DFT results

ScHf3Os4 (Im-3m, No. 229) by DFT (r2SCAN) -> formation energy -0.7 eV atom⁻¹
Mg2Sb2Te5(0001) surface (P-3m1, No. 164) by DFT (r2SCAN) -> surface energy 0.0 J m⁻²
Mg6GeSb(102) surface (P4/nmm, No. 129) by r2SCAN+rVV10 -> WF 3.0 eV
Na2AgAl3Se6 (C2/c, No. 15), temperature: 300 by Boltzmann equation in r2SCAN -> Tr(κL)/3 at 300 K from DFT (r2SCAN) and the Boltzmann transport equation 0.49 W/m·K, lattice thermal conductivity along the least conductive direction at 300 K (BTE, r2SCAN) 0.33 W/m·K, r2SCAN Boltzmann-transport lattice thermal conductivity anisotropy (highest/lowest direction) at 300 K 1.80, mean relative phonon linewidth at 300 K (r2SCAN) 7.7 %, wave-like tunneling fraction of the lattice thermal conductivity at 300 K calculated with r2SCAN 50 %
KGaSnP2 (P6_3mc, No. 186), temperature: 300 by Boltzmann equation in PET-MAD, on a structure that the potential relaxed and DFT didn't -> MLIP-BTE fraction of phonon thermal conductivity arising from intermode tunneling at 300 K 1.03 %, four-phonon scattering rate normalized to the total rate for heat-carrying phonons at 300 K (BTE with MLP force constants) 11.3 %, MLIP-BTE mean free path Λ50 at 50% thermal conductivity accumulation at 300 K 39.8 nm, lattice contribution to the a-axis thermal conductivity at 300 K (MLFF + BTE) 9.28 W/m·K, lattice thermal conductivity κb at 300 K from BTE calculations with an ML potential 9.28 W/m·K, c-axis κ_lat at 300 K from Boltzmann transport with a machine-learned force field 2.43 W/m·K
HfB2O5 (P2_1/c, No. 14), temperature: 300 by Boltzmann equation in r2SCAN -> Tr(κL)/3 at 300 K from DFT (r2SCAN) and the Boltzmann transport equation 13.15 W/m·K, lattice thermal conductivity along the least conductive direction at 300 K (BTE, r2SCAN) 11.83 W/m·K, r2SCAN Boltzmann-transport lattice thermal conductivity anisotropy (highest/lowest direction) at 300 K 1.33, mean relative spectral width of the phonon modes at 300 K from Boltzmann transport theory at the r²SCAN level 0.87 %, off-diagonal share of the lattice thermal conductivity at 300 K from r2SCAN Boltzmann transport 3.53 %
BeCdGe2P4 (I-4, No. 82) by strained cells' stresses (r2SCAN) -> longitudinal modulus used as AMSET input 150 GPa
ScZr4B4C3 (P3m1) by DFT (r2SCAN) -> electrical resistivity due to phonon scattering at 300 K in the direction of highest conductivity, calculated with r²SCAN 39.63 μΩ cm